Compound  Space group  Theory  Density [g/cm³]  Mean distance to the nearest neighbour [Å]  Lattice constant a [Å]  Lattice constant b [Å]  Lattice constant c [Å]  Β of the conventional cell [°]
CuNaRbSb  P2₁/m  PBEsol  4.266  2.888  5.677  5.506  7.841  111.1